Relaxed structures from a DFT study of As on Ga's site near the interface of Al2O3 on cation-terminated In0.5Ga0.5As(001)

They can include metastable forms and reference structures, such as a clean host or a free molecule. Learned potentials proposed many of the starting structures, and made any amorphous part.

A periodic cell (Al58As49Ga27H2In28O98), relaxed in HSE06:
262
Lattice="11.849 0 0 0 11.7451 0 0.4268 0.5867 31.418" pbc="T T T"
In 6.51 5.622 0.029
In 0.489 0.096 0.072
Ga 9.084 3.117 0.081
O 7.864 10.569 0.12
Ga 2.665 3.292 0.242
In 11.411 6.59 0.272
In 6.134 0.033 0.458
Ga 2.917 9.153 0.843
Ga 8.958 9.251 0.838
As 4.391 4.713 1.52
As 7.644 1.787 1.654
As 10.256 4.687 1.657
As 1.679 1.655 1.833
As 7.526 7.443 1.757
As 1.54 7.455 1.816
As 10.55 10.746 1.872
As 4.432 10.604 2.014
In 5.923 3.237 3.08
In 11.887 3.194 3.127
Ga 9.019 0.333 3.214
Ga 8.884 6.047 3.247
Ga 3.094 6.06 3.18
In 5.997 8.935 3.296
In 0.076 9.087 3.316
Ga 3.004 0.321 3.398
As 1.679 4.611 4.631
As 7.632 10.511 4.629
As 4.458 1.775 4.721
As 10.307 1.798 4.708
As 7.511 4.6 4.69
As 10.299 7.543 4.68
As 4.331 7.56 4.729
As 1.673 10.521 4.792
In 6.025 0.213 6.13
In 0.085 6.089 6.123
Ga 8.953 9.04 6.141
In 11.874 0.272 6.17
Ga 3.023 3.189 6.163
Ga 8.906 3.182 6.172
In 5.964 6.1 6.169
Ga 3.019 9.049 6.224
As 1.643 1.727 7.632
As 7.567 1.696 7.644
As 4.375 4.642 7.648
As 10.316 4.623 7.599
As 1.638 7.568 7.638
As 7.569 7.581 7.618
As 4.41 10.53 7.633
As 10.292 10.517 7.627
Ga 3.01 0.247 9.084
Ga 8.928 0.232 9.113
In 5.969 3.167 9.112
In 11.868 3.154 9.121
Ga 3.008 6.107 9.096
Ga 8.952 6.081 9.052
In 11.882 9.04 9.093
In 5.984 9.053 9.102
As 10.324 7.499 10.526
As 1.611 10.541 10.541
As 4.364 1.711 10.577
As 10.311 1.658 10.614
As 7.595 4.632 10.568
As 1.611 4.665 10.552
As 4.393 7.557 10.554
As 7.598 10.478 10.579
Ga 2.952 9.017 11.939
Ga 2.946 3.188 11.998
In 6.02 6.122 12.04
Ga 9.038 8.986 11.996
In 5.978 11.954 11.999
Ga 8.961 3.162 12.057
In 11.903 6.104 12.088
In 11.815 11.849 12.136
As 4.304 4.715 13.426
As 4.301 10.499 13.362
As 1.549 1.772 13.479
As 7.383 1.86 13.508
As 7.638 7.558 13.528
As 1.612 7.651 13.536
As 10.103 10.488 13.545
As 10.32 4.615 13.581
Ga 3.001 0.293 14.778
In 5.983 9.141 14.781
Ga 3.057 6.213 14.917
In 11.683 9.008 14.938
In 5.808 3.328 14.995
In 11.994 3.303 15.118
Ga 8.971 6.072 15.072
As 8.649 0.836 15.337
As 1.479 10.716 16.192
As 4.488 1.487 16.311
As 7.373 10.756 16.311
As 4.49 7.676 16.358
As 7.542 4.592 16.53
As 1.866 4.763 16.484
As 10.391 7.431 16.666
Ga 8.376 2.308 17.338
As 10.806 2.361 17.297
Ga 2.842 9.124 17.39
Ga 8.802 9.135 17.494
Ga 3.146 2.949 17.655
In 6.353 6.528 17.795
In 0.613 0.485 18.154
H 11.241 3.455 18.236
O 1.559 8.006 18.175
In 0.551 6.195 18.281
O 7.366 8.233 18.345
In 5.983 12.053 18.272
O 1.808 2.122 18.692
O 7.765 1.401 18.87
O 4.419 3.355 18.964
O 2.779 10.078 19.09
O 8.79 10.173 19.118
O 3.434 6.035 19.534
O 4.347 0.702 19.627
Al 1.365 8.972 19.613
Al 7.241 9.326 19.748
O 5.71 10.229 19.694
O 0.802 4.647 19.778
Al 4.649 4.86 19.811
O 6.117 5.882 19.785
O 11.507 9.326 19.81
O 11.766 11.724 20.031
Al 1.252 2.987 20.116
Al 10.245 10.655 20.136
Al 4.033 10.79 20.168
O 11.881 6.993 20.479
Al 4.447 2.266 20.586
Al 8.065 1.479 20.686
O 11.546 2.514 20.809
O 6.341 2.214 20.884
Al 3.171 6.842 21.009
O 2.345 8.355 20.954
O 9.637 0.51 21.071
O 2.691 2.969 21.136
O 7.257 8.233 21.177
Al 0.539 5.544 21.255
Al 11.05 8.356 21.331
O 8.65 3.115 21.403
O 4.852 4.047 21.388
Al 6.264 6.738 21.363
O 9.644 9.571 21.425
Al 11.494 0.86 21.643
O 3.23 10.65 21.822
Al 10.364 3.294 21.917
Al 6.78 3.702 21.88
O 7.417 11.935 21.887
O 2.197 5.693 22.008
O 4.623 6.958 21.998
O 4.387 1.216 22.177
O 11.024 4.924 22.211
O 7.016 5.452 22.333
O 1.316 0.96 22.395
O 9.941 7.399 22.45
Al 3.14 4.115 22.463
Al 8.543 8.57 22.486
O 0.387 9.07 22.505
Al 2.202 9.276 22.479
Al 6.072 1.103 22.59
Al 9.04 11.495 22.776
Al 2.942 12.154 22.818
O 10.918 11.454 23.013
O 11.066 2.336 23.236
O 6.628 2.705 23.327
Al 10.343 6.039 23.469
O 1.659 3.776 23.614
O 2.925 8.12 23.635
O 4.221 4.787 23.705
O 8.591 9.973 23.658
Al 1.1 2.087 23.794
Al 3.85 6.587 23.811
O 7.643 7.693 23.813
Al 11.847 10.231 23.807
O 8.91 1.165 23.928
Al 7.373 5.982 24.016
O 1.819 10.334 24.075
O 9.024 5.174 24.224
O 6.247 0.472 24.36
O 2.856 1.319 24.359
O 11.8 6.376 24.431
Al 7.411 1.78 24.577
Al 1.229 5.128 24.735
O 5.298 6.827 24.77
Al 10.362 1.691 24.896
Al 8.208 8.95 25.085
Al 2.433 8.989 25.099
O 12.139 1.471 25.227
O 6.861 4.817 25.233
O 11.059 9.562 25.226
Al 5.095 4.724 25.256
O 2.673 5.956 25.257
O 6.39 9.56 25.395
O 9.505 7.571 25.543
Al 8.589 4.151 25.712
Al 11.437 7.78 25.702
O 10.287 3.368 25.783
Al 6.132 11.25 25.846
Al 3.748 1.506 25.885
Al 5.426 8.183 25.914
O 7.888 2.529 26.037
O 4.67 3.077 25.962
O 1.278 8.32 26.212
O 3.756 8.786 26.22
O 9.792 0.512 26.274
O 1.072 4.325 26.312
O 4.632 11.847 26.526
O 8.632 9.711 26.676
Al 10.323 10.517 26.686
Al 0.785 1.061 26.832
O 4.565 5.389 26.92
Al 2.658 5.124 27.021
O 11.171 6.579 27.047
Al 9.407 6.666 27.05
O 2.437 1.507 27.115
Al 11.462 3.673 27.092
O 6.604 7.493 27.093
O 12.135 11.189 27.052
O 8.754 5.059 27.25
O 6.995 12.067 27.207
Al 8.502 1.303 27.368
Al 2.635 8.11 27.595
Al 4.886 3.689 27.733
O 11.591 2.074 27.867
O 1.954 6.468 27.984
Al 7.667 8.856 28.021
Al 5.629 6.354 28.136
O 3.136 3.827 28.205
O 10.86 9.462 28.197
Al 5.454 12.138 28.345
Al 12.142 6.214 28.442
O 4.2 7.584 28.4
O 6.099 9.72 28.444
O 4.942 2.116 28.46
O 8.784 2.692 28.515
O 6.29 4.639 28.474
O 8.893 7.479 28.459
Al 0.404 10.418 28.6
Al 8.026 4.24 28.716
O 11.781 4.503 28.684
O 1.999 9.543 28.676
Al 3.113 1.972 28.754
O 9.27 12.084 28.833
O 3.751 11.917 29.13
Al 10.632 1.384 29.231
Al 10.022 8.485 29.445
Al 5.227 8.579 29.426
O 8.483 9.53 29.488
O 11.473 7.197 29.672
Al 3.063 10.491 29.75
O 11.797 11.76 29.717
O 6.195 7.119 29.761
Al 8.093 11.177 29.773
O 6.541 12.049 29.829
O 1.739 2.128 29.905
Al 0.655 3.53 30.017
O 8.321 4.751 30.441
O 10.902 2.672 30.552
O 4.205 9.39 30.575
H 4.134 3.22 30.69
O 1.499 4.632 31.073
O 10.439 8.776 31.18
O 2.17 10.784 31.233

A periodic cell (Al58As49Ga27H2In28O98, charge -1, net moment 1 μB), relaxed in HSE06:
262
Lattice="11.849 0 0 0 11.7451 0 0.4268 0.5867 31.418" pbc="T T T"
In 6.512 5.625 0.026
In 0.491 0.098 0.073
Ga 9.085 3.123 0.078
O 7.854 10.567 0.124
Ga 2.666 3.29 0.234
In 11.414 6.595 0.271
In 6.132 0.042 0.459
Ga 2.92 9.156 0.844
Ga 8.957 9.253 0.836
As 4.396 4.714 1.509
As 7.645 1.795 1.644
As 10.259 4.69 1.65
As 1.685 1.657 1.829
As 7.528 7.444 1.751
As 1.544 7.457 1.81
As 10.553 10.749 1.862
As 4.434 10.608 2.011
In 0.045 3.2 3.118
In 5.929 3.245 3.075
Ga 9.024 0.342 3.197
Ga 3.104 6.063 3.167
Ga 8.89 6.051 3.241
In 6.005 8.941 3.289
In 0.083 9.094 3.308
Ga 3.01 0.327 3.395
As 1.691 4.617 4.612
As 7.646 10.522 4.605
As 4.469 1.779 4.71
As 10.31 1.803 4.689
As 7.52 4.605 4.683
As 10.309 7.547 4.665
As 4.337 7.563 4.712
As 1.681 10.525 4.782
In 6.046 0.221 6.115
Ga 3.035 3.2 6.148
In 0.102 6.095 6.108
Ga 8.964 9.052 6.12
In 11.879 0.282 6.152
Ga 8.92 3.185 6.163
In 5.972 6.11 6.159
Ga 3.03 9.05 6.212
As 1.648 1.738 7.599
As 7.583 1.701 7.631
As 4.386 4.649 7.63
As 10.338 4.627 7.577
As 1.65 7.572 7.624
As 7.579 7.605 7.586
As 4.438 10.526 7.602
As 10.312 10.516 7.607
Ga 3.031 0.254 9.027
Ga 8.969 6.105 9.005
Ga 8.953 0.23 9.092
In 5.987 3.183 9.1
In 11.897 3.171 9.114
Ga 3.023 6.114 9.088
In 11.899 9.045 9.089
In 5.997 9.053 9.101
As 4.352 1.723 10.516
As 7.604 4.688 10.511
As 10.335 7.497 10.504
As 4.411 7.553 10.549
As 1.678 10.529 10.494
As 10.31 1.684 10.58
As 1.633 4.682 10.55
As 7.596 10.507 10.566
Ga 8.951 8.928 11.948
In 5.963 0.27 11.97
Ga 2.995 3.208 11.991
Ga 8.938 3.216 12.001
Ga 3.003 9.024 11.958
In 11.937 11.942 12.024
In 6.032 6.122 12.054
In 11.911 6.108 12.097
As 10.406 10.28 13.349
As 7.46 1.845 13.408
As 4.374 10.494 13.367
As 1.586 1.806 13.457
As 4.4 4.648 13.461
As 1.663 7.621 13.527
As 10.339 4.599 13.559
As 7.629 7.569 13.553
Ga 3.029 0.291 14.728
As 9.211 0.412 14.67
Ga 3.097 6.159 14.907
In 6.098 9.254 14.894
In 5.911 3.207 15.032
Ga 9.001 6.065 15.053
In 11.825 8.942 15.076
In 11.939 3.218 15.156
As 1.561 10.722 16.207
As 7.654 10.956 16.208
As 4.468 1.455 16.317
As 4.53 7.665 16.334
As 7.617 4.575 16.521
As 1.821 4.731 16.471
As 10.434 1.694 16.691
As 10.368 7.432 16.687
Ga 2.889 9.097 17.413
Ga 8.788 9.194 17.481
Ga 3.106 2.922 17.636
In 6.406 6.513 17.767
In 0.48 0.523 18.08
Ga 8.944 3.013 18.121
O 1.551 7.998 18.162
In 6.134 0.5 18.334
In 0.513 6.186 18.264
O 7.352 8.264 18.311
O 1.685 2.153 18.628
O 7.974 1.659 18.987
O 4.38 3.341 18.955
H 9.605 4.053 19.082
O 2.784 10.053 19.094
O 8.759 10.184 19.143
O 3.421 6.032 19.524
Al 1.363 8.973 19.599
O 4.322 0.71 19.662
Al 7.203 9.317 19.749
O 0.767 4.659 19.768
Al 4.632 4.852 19.786
O 6.108 5.867 19.768
O 11.513 9.349 19.826
O 5.663 10.136 19.815
O 11.709 11.762 19.997
Al 1.199 2.996 20.088
Al 10.222 10.664 20.137
Al 4.041 10.785 20.16
O 11.856 7.005 20.485
Al 4.404 2.26 20.595
Al 8.084 1.518 20.776
O 11.516 2.525 20.834
O 6.318 2.213 20.924
Al 3.158 6.841 20.995
O 2.322 8.347 20.956
O 9.634 0.517 21.141
O 2.645 2.97 21.111
Al 0.519 5.554 21.245
O 7.285 8.196 21.17
Al 6.254 6.73 21.342
Al 11.05 8.37 21.34
O 4.813 4.05 21.379
O 9.648 9.581 21.44
O 8.621 3.13 21.54
Al 11.475 0.861 21.64
O 3.206 10.655 21.827
Al 6.751 3.705 21.918
O 7.411 11.962 21.939
Al 10.353 3.313 21.952
O 2.181 5.694 22.002
O 4.612 6.953 21.988
O 4.351 1.246 22.214
O 11.024 4.938 22.233
O 6.982 5.456 22.348
O 1.292 0.961 22.404
Al 3.121 4.113 22.441
O 9.943 7.413 22.472
Al 8.541 8.572 22.487
O 0.382 9.077 22.523
Al 2.197 9.276 22.475
Al 6.039 1.117 22.603
Al 9.037 11.504 22.81
Al 2.917 12.149 22.822
O 10.918 11.471 23.059
O 11.058 2.359 23.272
O 6.575 2.717 23.369
Al 10.335 6.05 23.483
O 1.657 3.773 23.618
O 2.923 8.117 23.634
O 4.206 4.782 23.697
O 8.588 9.975 23.671
Al 1.08 2.091 23.8
Al 3.855 6.585 23.785
O 7.641 7.702 23.828
Al 11.849 10.235 23.823
O 8.894 1.172 23.966
Al 7.348 5.995 24.025
O 1.818 10.331 24.092
O 9.009 5.191 24.241
O 6.223 0.477 24.382
O 2.829 1.301 24.377
O 11.796 6.38 24.448
Al 7.387 1.786 24.594
Al 1.229 5.128 24.731
O 5.301 6.826 24.755
Al 10.356 1.697 24.909
Al 2.433 8.981 25.097
Al 8.209 8.952 25.091
Al 5.079 4.709 25.245
O 6.845 4.818 25.241
O 11.06 9.563 25.243
O 12.131 1.49 25.25
O 2.673 5.954 25.26
O 6.387 9.563 25.406
O 9.506 7.577 25.555
Al 8.573 4.157 25.716
Al 11.436 7.781 25.708
O 10.269 3.373 25.803
Al 3.736 1.496 25.887
Al 5.426 8.177 25.902
Al 6.123 11.25 25.858
O 4.654 3.07 25.967
O 7.869 2.535 26.057
O 1.28 8.318 26.22
O 3.757 8.777 26.22
O 9.791 0.516 26.296
O 1.066 4.328 26.314
O 4.625 11.845 26.548
O 8.629 9.713 26.685
Al 10.321 10.519 26.692
Al 0.783 1.064 26.844
O 4.563 5.387 26.915
Al 2.653 5.126 27.016
O 2.435 1.507 27.13
Al 11.459 3.673 27.094
O 11.167 6.58 27.056
Al 9.404 6.666 27.054
O 6.598 7.492 27.092
O 12.135 11.192 27.059
O 6.991 12.067 27.219
O 8.741 5.065 27.256
Al 8.496 1.307 27.376
Al 2.634 8.108 27.594
Al 4.88 3.691 27.731
O 11.592 2.079 27.882
O 1.953 6.467 27.988
Al 7.664 8.855 28.024
Al 5.624 6.353 28.132
O 3.132 3.832 28.209
O 10.859 9.466 28.206
Al 5.448 12.146 28.35
Al 12.142 6.214 28.444
O 4.195 7.581 28.406
O 4.941 2.123 28.47
O 8.781 2.694 28.529
O 6.282 4.639 28.479
O 8.89 7.48 28.464
O 6.1 9.718 28.454
Al 0.405 10.42 28.605
Al 8.02 4.243 28.718
O 11.777 4.505 28.688
O 2 9.544 28.679
Al 3.113 1.978 28.761
O 9.263 12.087 28.848
O 3.75 11.923 29.144
Al 10.626 1.387 29.237
Al 10.02 8.486 29.448
Al 5.225 8.576 29.427
O 8.481 9.529 29.494
O 11.474 7.199 29.674
O 11.796 11.762 29.721
O 6.195 7.118 29.759
Al 3.063 10.492 29.752
Al 8.084 11.175 29.777
O 6.534 12.05 29.833
O 1.74 2.132 29.913
Al 0.652 3.531 30.016
O 8.32 4.757 30.44
O 10.902 2.674 30.557
O 4.205 9.39 30.576
H 4.134 3.219 30.683
O 1.5 4.635 31.07
O 10.441 8.778 31.18
O 2.169 10.784 31.234

A periodic cell (Al58As49Ga27H2In28O98, charge -2), relaxed in HSE06:
262
Lattice="11.849 0 0 0 11.7451 0 0.4268 0.5867 31.418" pbc="T T T"
In 6.504 5.641 0.037
In 0.501 0.091 0.109
Ga 9.069 3.125 0.072
O 7.854 10.575 0.133
Ga 2.674 3.296 0.249
In 11.4 6.606 0.282
In 6.126 0.044 0.471
Ga 2.921 9.153 0.854
Ga 8.951 9.259 0.853
As 4.393 4.72 1.511
As 7.641 1.8 1.646
As 10.248 4.689 1.643
As 1.686 1.667 1.839
As 7.522 7.45 1.756
As 1.539 7.457 1.812
As 10.548 10.751 1.876
As 4.429 10.607 2.018
In 5.924 3.248 3.086
In 11.88 3.202 3.128
Ga 9.017 0.347 3.215
Ga 3.093 6.06 3.18
Ga 8.883 6.05 3.246
In 5.997 8.94 3.302
In 0.08 9.092 3.324
Ga 3.003 0.325 3.405
As 1.68 4.613 4.613
As 7.633 10.522 4.606
As 4.462 1.776 4.707
As 10.308 1.806 4.701
As 7.514 4.609 4.685
As 10.299 7.543 4.662
As 4.331 7.558 4.716
As 1.676 10.526 4.789
In 6.019 0.206 6.129
In 0.085 6.089 6.116
Ga 8.956 9.052 6.124
In 11.876 0.279 6.179
Ga 3.024 3.188 6.154
Ga 8.908 3.187 6.179
In 5.968 6.109 6.179
Ga 3.025 9.049 6.225
As 1.656 1.729 7.616
As 7.57 1.681 7.612
As 4.373 4.636 7.621
As 10.324 4.634 7.585
As 1.639 7.566 7.612
As 7.568 7.618 7.589
As 4.413 10.521 7.627
As 10.298 10.508 7.603
Ga 8.956 6.123 9.025
Ga 3.006 0.234 9.094
Ga 8.926 0.215 9.104
In 5.962 3.143 9.088
In 11.88 3.154 9.119
Ga 3.008 6.103 9.079
In 11.89 9.035 9.087
In 6.001 9.073 9.133
As 1.623 4.673 10.535
As 7.589 4.654 10.455
As 10.333 7.514 10.518
As 4.385 7.552 10.523
As 1.596 10.533 10.537
As 4.382 1.68 10.554
As 10.279 1.682 10.551
As 7.597 10.505 10.597
Ga 2.976 9.024 11.941
Ga 2.969 3.164 11.961
Ga 8.861 3.175 12.006
In 5.994 6.059 11.978
Ga 9.043 8.997 12.024
In 6.088 0.356 12.09
In 11.906 6.1 12.096
In 11.728 11.849 12.095
As 4.388 10.477 13.305
As 1.484 1.771 13.354
As 4.371 4.61 13.427
As 7.67 7.431 13.426
As 10.333 4.578 13.523
As 1.643 7.623 13.526
As 7.776 1.681 13.568
As 10.086 10.499 13.605
Ga 2.896 11.971 14.579
In 6.063 9.01 14.725
In 6.133 3.235 14.812
Ga 3.051 6.096 14.884
Ga 9.021 6.038 15.036
In 11.745 9.04 14.958
In 11.819 3.082 15.121
As 7.641 10.87 15.711
As 4.418 1.547 15.972
As 1.55 10.713 16.199
As 4.489 7.564 16.301
As 10.226 1.417 16.4
As 1.777 4.61 16.398
As 7.66 4.55 16.537
As 10.309 7.516 16.643
As 5.434 11.257 16.859
Ga 2.921 9.112 17.365
Ga 8.573 9.283 17.38
Ga 3.115 2.85 17.616
In 6.421 6.502 17.727
In 0.328 0.626 17.935
Ga 9.111 2.869 17.985
In 0.473 6.179 18.103
O 1.575 7.958 18.136
O 7.232 8.31 18.346
O 1.672 2.139 18.614
In 6.201 0.715 18.917
O 4.384 3.28 18.948
H 9.736 3.893 18.99
O 8.102 1.615 19.071
O 2.826 9.981 19.105
O 8.704 10.232 19.109
O 3.443 5.986 19.522
Al 1.365 8.915 19.572
O 4.187 0.739 19.745
O 0.739 4.686 19.716
Al 4.66 4.814 19.751
O 6.128 5.832 19.759
Al 7.199 9.35 19.785
O 11.536 9.376 19.841
O 11.667 11.8 19.905
Al 1.179 3.025 20.043
O 5.74 10.319 19.993
Al 10.217 10.659 20.07
Al 4.004 10.781 20.179
O 11.859 7.051 20.494
Al 4.295 2.28 20.654
Al 8.205 1.538 20.849
O 6.317 2.135 20.851
O 11.535 2.535 20.862
Al 3.164 6.819 20.97
O 2.326 8.324 20.96
O 2.612 3.011 21.113
O 9.682 0.523 21.179
Al 0.507 5.582 21.191
O 7.273 8.192 21.177
Al 6.255 6.713 21.319
Al 11.053 8.397 21.339
O 4.843 4.006 21.359
O 9.627 9.598 21.408
Al 11.512 0.83 21.572
O 8.637 3.155 21.562
O 3.193 10.648 21.847
Al 6.732 3.695 21.877
O 7.455 11.974 21.948
Al 10.381 3.331 21.979
O 2.167 5.695 21.984
O 4.613 6.946 21.975
O 11.034 4.965 22.216
O 4.341 1.253 22.258
O 6.982 5.442 22.333
O 1.296 0.97 22.4
Al 3.073 4.135 22.459
O 9.944 7.436 22.478
Al 8.537 8.573 22.48
O 0.383 9.081 22.542
Al 2.192 9.259 22.466
Al 6.039 1.076 22.598
Al 9.088 11.487 22.816
Al 2.903 12.131 22.858
O 10.957 11.477 23.056
O 11.061 2.424 23.331
O 6.586 2.685 23.311
Al 10.347 6.064 23.472
O 1.652 3.779 23.636
O 2.923 8.12 23.638
O 4.203 4.793 23.674
O 8.608 9.966 23.671
Al 1.054 2.098 23.801
Al 3.855 6.595 23.765
O 7.639 7.696 23.827
Al 11.868 10.243 23.838
O 8.923 1.16 23.964
Al 7.372 5.982 24
O 1.833 10.344 24.102
O 9.026 5.192 24.235
O 6.242 0.467 24.374
O 2.812 1.305 24.396
O 11.794 6.388 24.458
Al 7.408 1.781 24.556
Al 1.218 5.134 24.743
O 5.282 6.826 24.76
Al 10.357 1.719 24.934
Al 8.213 8.948 25.089
Al 2.439 8.986 25.101
Al 5.068 4.748 25.24
O 6.84 4.82 25.215
O 12.129 1.488 25.263
O 2.672 5.949 25.258
O 11.065 9.574 25.252
O 6.388 9.567 25.398
O 9.506 7.587 25.559
Al 8.568 4.165 25.722
Al 11.434 7.788 25.715
O 10.264 3.386 25.842
Al 3.734 1.515 25.893
Al 5.426 8.182 25.898
Al 6.133 11.256 25.862
O 7.871 2.536 26.019
O 4.642 3.098 25.959
O 1.282 8.324 26.221
O 3.76 8.783 26.225
O 9.79 0.528 26.312
O 1.061 4.335 26.326
O 4.633 11.862 26.539
O 8.627 9.724 26.679
Al 10.32 10.53 26.696
Al 0.792 1.068 26.851
O 4.555 5.407 26.917
Al 2.65 5.133 27.019
O 2.44 1.517 27.139
Al 11.463 3.676 27.118
O 11.161 6.589 27.065
Al 9.398 6.68 27.06
O 6.591 7.503 27.092
O 12.141 11.197 27.069
O 6.997 12.073 27.224
O 8.71 5.092 27.253
Al 8.49 1.332 27.384
Al 2.636 8.114 27.599
Al 4.872 3.707 27.727
O 11.596 2.077 27.894
O 1.948 6.476 27.989
Al 7.658 8.876 28.022
Al 5.612 6.373 28.14
O 3.128 3.844 28.213
O 10.858 9.474 28.204
O 4.19 7.591 28.419
O 6.088 9.731 28.442
Al 5.454 12.156 28.353
O 4.941 2.134 28.458
O 8.691 2.722 28.51
O 6.254 4.666 28.491
Al 12.139 6.223 28.455
O 8.883 7.499 28.466
Al 0.415 10.409 28.605
Al 7.987 4.274 28.723
O 11.776 4.512 28.704
O 2.011 9.547 28.682
Al 3.115 1.989 28.772
O 9.277 12.127 28.871
O 3.756 11.932 29.146
Al 10.685 1.35 29.263
Al 5.226 8.592 29.43
Al 10.013 8.503 29.451
O 8.481 9.56 29.48
O 11.473 7.216 29.677
O 11.824 11.738 29.737
O 6.201 7.141 29.76
Al 3.069 10.503 29.761
Al 8.096 11.204 29.789
O 6.536 12.06 29.837
O 1.731 2.13 29.912
Al 0.653 3.533 30.033
O 8.311 4.779 30.44
O 10.9 2.67 30.552
O 4.211 9.402 30.581
H 4.12 3.203 30.684
O 1.509 4.637 31.074
O 10.429 8.791 31.18
O 2.175 10.784 31.241
